{"formula": "fluorinated hexagonal (wurtzite) ZnO(10-10) with a surface F density of 11.9 nm⁻²", "case": "surface Zn atom (bonded to O and 2 F, and to O of the adsorbate; 0.9 Å below the adsorbate-free surface's top heavy atom) beside intact adsorbed MeOH, coverage 0.75 per nm²", "xc": "HSE06 ΔSCF on r2SCAN+rVV10 geometries", "remark": "its lab check passed, but had no case like this; the surface is metastable, as it has a lower form", "Zn 2p3/2 BE shift from the substrate signal [eV]": -0.04}